DFT results

[r2SCAN meta-GGA] K2SnMg2Te4 [C2/m]: mean distance between the potassium site and the 8 closest atoms = 3.759 angstrom